BaO2 (P63/mmc) by DFT-r2SCAN → E_form -1.84 eV atom⁻¹; vs measured: BaO2 (I4/mmm): formation enthalpy = -634 kJ/mol (298 K)
ClLuO (R-3m, No. 166), start: r²SCAN by G0W0@r²SCAN → minimum over k of Ec(k) − Ev(k) in r2SCAN-based G0W0 7.21 eV, direct QP gap minus fundamental QP gap (G_0W_0 from r2SCAN) 0.18 eV
CrMn2S4Tl2 (Ibam, No. 72) by r²SCAN+rVV10 → E_form -0.79 eV atom⁻¹
Bi2Pt (P-3m1, No. 164) by r²SCAN+rVV10 → magnetic moment per atom 0.00 μB per atom
Ca3Fe2O5 (P1) by r²SCAN+U → E_form -2.52 eV atom⁻¹
MgRu5Sn4 (R-3m) by DFT-r2SCAN → E_form -0.15 eV atom⁻¹
Cr2F6K (Fm-3m, No. 225) by DFT-r2SCAN → largest site-resolved magnetic moment 2.86 μ_B, μ0M 0.65 T, magnitude of the spin polarisation of the Fermi-level density of states 100 %, lowest energy among non-FM spin configurations, referenced to FM 12 meV per magnetic atom
Ba2MoO6Ta (P4/mmm, No. 123) by DFT-r2SCAN → E_form -2.96 eV atom⁻¹
C2MnSc (P63/mmc, No. 194), no spin by DFT-r2SCAN → cell volume per atom 10.0 Å3/atom
Ca2CdPt2 (Immm, No. 71) by DFT-r2SCAN → E_form -0.90 eV atom⁻¹
F8PdSn (Imm2, No. 44) by r²SCAN+rVV10 → E_form -2.00 eV atom⁻¹
monoclinic EuHO2 by DFT-r2SCAN → largest site-resolved magnetic moment 5.96 μ_B, μ0M 1.48 T, lowest energy among non-FM spin configurations, referenced to FM 0.0 meV per magnetic atom
AlFeO3 (R3c, No. 161) by DFT-HSE06 → calculated minimum direct energy gap 3.90 eV
BiCsHf2O6 (Pmc21, No. 26) by DFT-r2SCAN → ρ_calc 8.87 g cm⁻³, atomization energy per atom 6.10 eV atom⁻¹
ordered Cs0.75Na0.25Au (P4/mmm, No. 123) by DFT-HSE06 → calculated energy gap 0.00 eV
LuO(SeH) (P4/nmm) by r²SCAN+rVV10 → magnetic moment per atom 0.00 μB per atom
L11 AgSbTe2 by DFT-PBE → magnetic moment per atom 0.00 μB per atom
EuInPt2 (P63/mmc, No. 194) by DFT-PBE → largest site-resolved magnetic moment 6.57 μ_B, μ0M 0.00 T, magnitude of the spin polarisation of the Fermi-level density of states 0.0 %, lowest energy among non-FM spin configurations, referenced to FM -4 meV per magnetic atom
AsCo2LiO6 (C2/m, No. 12), no spin by r²SCAN+U → ρ_calc 4.89 g cm⁻³
Cs3PaSe4 (Pnma, No. 62), no spin by r²SCAN+rVV10 → cell volume per atom 42.5 Å3/atom
B6LiSi (Immm, No. 71) by DFT-PBE → magnetic moment per atom 0.00 μB per atom
AlF3 (Fd-3m, No. 227) by DFT-HSE06 → calculated minimum direct energy gap 10.77 eV; vs measured: AlF3 (R-3c): band gap = 11.0 eV (approximate value)
TaFeB3 (Cmcm) by DFT-r2SCAN → magnetic moment per atom 0.00 μB per atom
ThOs4B4 (P42/n) by DFT-r2SCAN → magnetic moment per atom 0.00 μB per atom